Computed values

| crystal | symmetry | functional | result |
|---|---|---|---|
| YIr4Sn6 | I-42m | r2SCAN | d_NN(Ir–Sn) 2.60 angstrom; d_NN(Y–Ir) 3.16 angstrom |
| PrO | Fm-3m | r2SCAN | C11 307 GPa; C12 61.5 GPa; C44 50.7 GPa |
| C10H10Br4Cl2N2O2U | P-1 | r²SCAN shifted to the HSE06 gap with spin–orbit coupling | n(0) 1.78; high-frequency dielectric constant ε_∞ 3.17; index of refraction at 589 nm 1.83; Δn(λ → ∞) 0.256; refractive-index anisotropy at 589 nm 0.282; Abbe number (ν_d) 22 |
| C20H10Cl2N2 | C2/c | HSE06 | calculated smallest valence-to-conduction band separation at the same k-point 2.38 eV; calculated band gap with SOC 2.34 eV |